When Tl₂CdU₂Se₆ [C2/m, No. 12] is calculated with HSE06, the theoretical band gap is 2.0 eV.